First-principles data

Within PBEsol+D3(BJ), a free-standing 2D crystal of Ga3 Se1 Te2 [Cm] (1-layer) is found to have an E_vac − E_CBM of 3.7 eV.

In substituting for Ba in Ba2NbZrO6 [P4/mmm] (1 in 8) was studied in PBEsol (remark: doubtful), where its density of electronic states g(E) within roughly 0.4 eV on either side of the Fermi level equals 0.176 states/eV per atom.

Ge3 S2 Se1 Sn3 Te3 (010) [Cm] (6.2-Å-thick slab) was studied in revPBE, where its computed minimum direct energy gap equals 0.602 eV.

Within SevenNet-l3i5 (machine-learned potential), ordered W₀.₅Mo₀.₅Si₂ (110) [P4/mmm] (4.5-Å-thick slab) is found to have a surface energy per unit area of 1.4 J m-2.

Within MACE-MPA-0 (machine-learned potential), ordered Hf₀.₅Ti₀.₅N (112̄0) [P6̄m2] (4.5-Å-thick slab) is found to have a surface energy per unit area of 2.4 J m-2.

C1 Hf3 N2 (101̄0) [P3̄m1] (11.0-Å-thick slab) was studied in LDA, where its average nearest-neighbor distance equals 2.144 angstrom, its distance between the top and bottom atomic planes of the slab equals 9.781 angstrom and its shortest interatomic contact equals 1.995 angstrom.

Within PET-OMat-S (machine-learned potential), Co1 Mo3 Ru3 (112̄0) [R3m] (6.7-Å-thick slab) is found to have a surface energy per unit area of 2.4 J m-2.

Within PET-OMAD-S (machine-learned potential), HfSnS4 [Imma] (remark: without LO-TO splitting) is found to have a highest phonon wavenumber at q = 0 (without LO–TO splitting) of 328 cm^-1.

Within PBE+D3, a neutral Ga antisite on the S site in ordered GaSe₀.₇₅S₀.₂₅ [P3m1] (32 atoms per supercell, pure elements as reference) (remark: doubtful: it includes the strain energy of another functional's geometry) is found to have a formation enthalpy of 3.1 eV.

Within PBE, Ca2 Hf1 S6 Zr1 [R3] is found to have an a of 6.797 angstrom and a lattice parameter c of 17.94 angstrom.

Mg substituting for In in CuPt-ordered InGaAs2 [R3m] (1 in 7) was studied in r2SCAN, where its a equals 4.136 angstrom, its lattice parameter c equals 20.58 angstrom, its average distance from the dopant site to its 4 nearest neighbors equals 2.555 angstrom and its volumetric strain based on volume per atom equals -0.797 %.

In substituting for Hg in SrHg [Pm-3m] (1 in 16) was studied in r2SCAN+D3(BJ)-ATM, where its density of electronic states g(E) within roughly 0.4 eV on either side of the Fermi level equals 0.631 states/eV per atom.

The (10-11) surface of trigonal Te [P3121] (18.9 Å film) was studied in PBEsol, where its computed electronic band gap equals 0.0 eV. Experimentally, bulk Te (P3121) has a band gap of 0.34 eV (crystalline Te).

Within r2SCAN+D3(BJ), Nb1 Se4 W1 [C2/m] is found to have an a of 26.42 angstrom, a b lattice parameter of 3.382 angstrom, a lattice parameter c of 5.850 angstrom, a calculated density of 7.721 g/cm^3, an average nearest-neighbor distance of 2.542 angstrom and a β angle of the conventional unit cell of 102.7 deg.

Within r2SCAN+D4, InGa3Te2SeS [Cm] (remark: doubtful: it includes the strain energy of another functional's geometry) is found to have an alloy formation enthalpy from the Cm parent compounds In₄Te₂SeS and Ga₄Te₂SeS of 41.49 meV atom⁻¹.

Within rev-vdW-DF2, a free-standing 2D crystal of 3R-niobium disulfide (1-layer) is found to have a work function of 6.3 eV.